Crystal  Symmetry  System  Method  Remark  Result
rhombohedral Li₄CdN₂  R-3m  -  HSE06 hybrid DFT  doubtful: it includes the strain energy of another functional's geometry  formation energy -0.27 eV per atom
orthorhombic ordered HfSn₀.₅Ge₀.₅O₄  Cmm2  -  HSE06 hybrid DFT  -  electron effective mass 0.45 electron masses
Zr3C  Immm  -  DFT (PBEsol)  -  density of states within about 0.2 eV of the Fermi level 0.864 states/eV per atom; mean Fermi velocity 2.784 10⁵ m/s; Drude plasma energy (mean over directions) 3.552 eV; resistivity times mean free path, ρλ (mean over directions) 13.86 10⁻¹⁶ Ω m²
orthorhombic AuPd  Pmmn  -  r2SCAN meta-GGA  -  density 15.55 g/cm³; mean distance to the nearest neighbour 2.773 Å; lattice constant a 2.858 Å; lattice constant b 4.019 Å; lattice constant c 5.641 Å; mean distance from the Pd site to its 11 nearest neighbours 2.829 Å
tetragonal CaMg₂Pd₃  P4/mmm  -  MACE-MPA-0 (machine-learned potential)  -  elastic constant C44 37.78 GPa; Poisson's ratio (Hill average) 0.339; longitudinal speed of sound in a polycrystal 4.106 km/s; transverse speed of sound in a polycrystal 2.029 km/s; elastic Debye temperature 258.9 K
Ta2NiSi2  Immm  -  DFT (PBEsol)  without LO-TO splitting  highest zone-center phonon 502 cm⁻¹
monoclinic ordered Hf₀.₂₅Zr₀.₇₅S₀.₅SeTe₀.₅  Cm  -  HSE06+D3(BJ)  -  volume 24.6 Å³ per atom
orthorhombic Mo₂RhPt  Pmmm  -  BEEF-vdW  -  density of states within about 0.2 eV of the Fermi level 0.844 states/eV per atom; mean Fermi velocity 3.994 10⁵ m/s
cubic TaTiFe₄  F-43m  -  SevenNet-0 (machine-learned potential)  without LO-TO splitting  highest zone-center phonon 328 cm⁻¹
tetragonal K₂HgSiSe₄  I-42m  -  r2SCAN meta-GGA  -  static dielectric constant 11.0
trigonal ordered Cd₀.₃₇₅Mg₀.₆₂₅S₀.₇₅Se₀.₂₅  P3m1  -  r2SCAN meta-GGA  -  formation energy -1.31 eV per atom
GaAlAsSb  Pmm2  -2.4% biaxial strain in the (001) plane  HSE06 hybrid DFT  -  calculated smallest direct gap 1.051 eV
monoclinic Rh₂CuAl₅  Pm  -  r2SCAN meta-GGA  -  density 6.001 g/cm³; mean distance to the nearest neighbour 2.551 Å; lattice constant a 4.427 Å; lattice constant b 2.902 Å; lattice constant c 8.917 Å; β of the conventional cell 102.5 °
trigonal ZrMo₃Se₂Te₆  P3m1  -  r²SCAN+rVV10  -  density of states within about 0.4 eV of the Fermi level 0.240 states/eV per atom
tetragonal YCuAl₅  P4/mmm  -  DFT (PBEsol)  -  density of states within about 0.2 eV of the Fermi level 0.344 states/eV per atom; shear modulus (Hill average) 46.57 GPa; Young's modulus (Hill average) 118.2 GPa; elastic constant C11 167.0 GPa; elastic constant C12 26.20 GPa; elastic constant C13 56.46 GPa
orthorhombic TiPtZn  Cmcm  on the lattice of HfPtZn  PBEsol+DMFT  -  largest lasting moment of a d shell in the paramagnet 0.205 μB; largest instantaneous moment of a d shell 1.635 μB; mass enhancement of the quasiparticles 1.195